Calculated properties

P_Si–H complex near the Si(001)/HfSiO4 interface, 3.2 Å inside the Si from interface 1, where its top (001) surface meets HfSiO4 / DFT-HSE06 (remark: one site in one model; shallow levels aren't counted; its depth differs with its charge) / ground-state charge state in the p-type limit (EF at the Si VBM) 2 e / thermodynamically stable charge state for EF at the Si CBM 0.00 e
B20 RuSi, interstitial argon / DFT-HSE06 (remark: a lower state may be missing; the carriers may be the host's own; a further charge may be stable; this method missed its lab check) / lower limit of the stable charge states 0.00 e
a shorted capacitor of tetragonal (P4mm) PbZr0.5Ti0.5O3 (001) between Ag(001) electrodes, 16 cation planes thick, ending in (Zr,Ti)O2 below and PbO above, ordered alloy, fcc Ag strained to fit the film, single domain, at the top electrode / TASK on r2SCAN+rVV10 geometries (remark: the same calculation in r2SCAN+rVV10 missed its lab check; sensitive to the k-mesh; an interface reacted; includes any change in the interface's bonding) / change in electron Schottky barrier height on polarization reversal (P away from minus toward the electrode) 0.32 eV
amorphous Ga-Zn oxide (Ga:Zn = 2:1), Zn atom (neighbours O at 1.92, 2.12, 2.23 and 2.32 Å; H at 1.66 Å; nearest metal Ga at 2.90 Å; 1.66 Å from the defect) at interstitial H (charge -1; as H on metal; nearest metals Zn at 1.7 Å, Ga at 1.7 Å, Ga at 3.2 Å, Ga at 3.3 Å and Ga at 3.4 Å) / LAK ΔSCF on r2SCAN geometries (remark: not checked against measurements; a learned potential made the glass; usually not the lowest form at this charge; includes a lasting rearrangement of the glass; without the cell's charged background, about 0.2 eV higher per unit of positive charge) / Zn 2p core-level shift (CLS) from the mean Zn binding energy in the pristine film 0.47 eV
Mo(110) slab with a p(2×1) array of O adatoms in threefold-coordinated hollows (½ monolayer), N atom (in C8H21N2Si; bonded to 2 C and Si; one of 2 alike) of reacted SiH2(NEt2)2 (split into C8H21N2Si (on O) and H (on Mo)), 0.55 nm⁻² coverage / r2SCAN ΔSCF on r2SCAN+rVV10 geometries (remark: its lab check passed, but had no case like this; other products may be lower) / EB(N 1s) (EF = 0, calibrated to one experimental line) 398.11 eV
the reaction Si2H6* → SiH3SiH2* + H* on Si-terminated C54-TiSi2(111) precovered with 5.9 I per nm², 1.36 nm² cell / RPBE//rev-vdW-DF2 (remark: not checked against measurements; the surface itself rearranges; the layer rearranges into a higher form than its reference, and a lower one may exist; the layer has a lower arrangement that the search missed) / reaction energy relative to isolated adsorbed species, without coadsorbate interactions 0.57 eV
interstitial O atom in the vicinity of the a-HfO2/a-Al2O3 interface, d = 5.1 Å from interface 2 into a-Al2O3, bonding: 2 O (q = +2), 3 Al (q = -2) / TASK (remark: one site in one model; includes a wider rearrangement of the stack; the defect moves or rebonds away from this site; not converged with the cell's size; the same calculation in HSE06 missed its lab check) / U_eff = E(q+1) + E(q−1) − 2E(q) at q = -1 -1.00 eV
HfZrO4 (space group Pc), Al on Zr's site next to Ti on Hf's site, polar orthorhombic phase, Hf and Zr in alternate (001) planes, charge 0, spin 1/2, about C1 symmetry, nucleus: Zr with 7 O at 2.03 to 2.30 Å, 3.69 Å from the atom with the most spin / PBEsol on HSE06 geometries (remark: a lower, rearranged state exists) / spin density integrated over the atom's Voronoi cell -0.001 electrons
amorphous In-Ga-Zn oxide (In:Ga:Zn = 1:1:4), O atom (bonded to 1 In and 3 Zn at 1.93 to 2.12 Å), defect-free, quenched sample 5 / LAK on r2SCAN geometries (remark: such values missed their lab check; a learned potential made the glass) / nuclear quadrupole coupling constant C_Q of ¹⁷O 3.25 MHz
β-Si3N4(0001) with 6.0 OH and 6.0 NH per nm², etch step (*N)2(*NH)Si(OH) + H2O(g) → (*N)(*NH)Si(OH)2 + *NH (H2O breaking the Si-N back bond (to *N), with a neighbouring group of the surface as the proton's relay), 1.50 nm² cell / transition-state theory on rev-vdW-DF2//r2SCAN+rVV10 (remark: r2SCAN+rVV10 missed its lab check on barriers; the saddle may be that of another motion; the surface is metastable, as it has a lower form) / log10(r/s⁻¹) for barrier crossing per vacant site from the gas at 1 Torr and 25 °C -22.1 / log10(r/s⁻¹) for barrier crossing per vacant site from the gas at 1 Torr and 250 °C -12.0 / log10(r/s⁻¹) for barrier crossing per vacant site from the gas at 1 Torr and 600 °C -6.4 / common logarithm of the rate coefficient in s⁻¹ for crossing the barrier from the adsorbed state at 25 °C -20.0 / common logarithm of the rate coefficient in s⁻¹ for crossing the barrier from the adsorbed state at 250 °C -6.3 / common logarithm of the rate coefficient in s⁻¹ for crossing the barrier from the adsorbed state at 600 °C 1.0
GaN, complex of substitutional manganese on the gallium site and substitutional germanium on the gallium site, ground-state structure at each charge state q / DD-r2SCAN (remark: not checked against measurements) / P_min (q = +1, EF at VBM), lowest principal value of the elastic dipole tensor Pij (P > 0 for expansion) -5.5 eV / intermediate principal value of the force dipole tensor (elastic dipole, positive for dilation of the crystal) in the +1 charge state, EF at the valence band top 3.6 eV / largest principal value of the elastic dipole tensor in charge state +1 with the Fermi level at the VBM (positive for lattice expansion) 4.9 eV
Si-Si bond-breaking attack of HF2⁻(aq) on the Si(SiH3)(OH)2-SiH3 cluster model of silicon, associative pathway, 2 additional explicit waters, etchant concentration 1 mol/L / LC-ωPBE-D3(BJ)/SMD//B3LYP-D4 (remark: this method missed its lab check; in ωB97M-V/SMD it lies below a neighboring minimum, so is no barrier from that side) / ΔG(TS3, 3 H transfers) vs. separated reactants at 25 °C 50.6 kJ/mol